Simulation summary

## stepped Ir(211) with one Ir atom at a depth of 2.2 Å replaced by Co
rev-vdW-DF2 results
remark: this method missed its lab check on pure metals
formation energy of substitutional Co with respect to elemental solid Ir and ferromagnetic bulk Co: -0.12 eV
E_seg (vs. equivalent site 4.6 Å deep, negative when this site is preferred): -0.34 eV

## pseudomorphic V on W(110)
rev-vdW-DF2 results
remark: the same calculation in r2SCAN+rVV10 missed its lab check on wetting; the program warned about an electronic state
per-atom atomization energy of the first adsorbed monolayer, to free atoms and the bare substrate: 5.88 eV

## BN in F-43m, #216, nitrogen–boron divacancy (Vac_N–Vac_B), charge -1, spin 1/2, about Cs symmetry, nucleus: B with 4 N at 1.48 to 1.60 Å, 3.04 Å from the atom with the most spin, mean of 2 alike
PBEsol on HSE06 geometries results
a_iso(¹¹B): -3.77 MHz
A_dip(¹¹B) (A∥ = A_iso + 2A_dip): 0.72 MHz
C_Q(¹¹B): -1.06 MHz
site spin magnetisation (Voronoi-cell integration): 0.000 electrons

## W native oxide, modeled as a-WO3 with 4.1 OH/nm², reaction O-H* + MoO2Cl2 → O-MoO2Cl* + HCl at a full inhibitor layer of acetic acid (bound by AcOH + OH* → C2H3O2* + H2O; 3.4 per nm²), less one molecule per cell,, slab cell with a surface area of 1.46 nm²
rev-vdW-DF2//r2SCAN+rVV10 results
remark: not checked against measurements; one patch of a glass that a learned potential made
apparent activation energy relative to the separated reactants: 0.24 eV
E_a from the adsorbed state: 0.89 eV
change in transition-state energy due to the inhibitor (inhibited − uninhibited, most favorable site on each): 0.35 eV
ΔE_rxn (separated reactants → adsorbed products): 0.01 eV